Calculated properties

1. unmodified nickel (111), ordered monolayer of the alcohol C8H18O (R-OH → RO* + ½ H2, R = octyl), areal density 5.5 nm⁻², 2-molecule supercell: BEEF-vdW on rev-vdW-DF2 geometries (remark: not checked against measurements; uncertain by about 0.2 μB) coating-induced spin moment change of the ferromagnetic slab 0.1 μB per molecule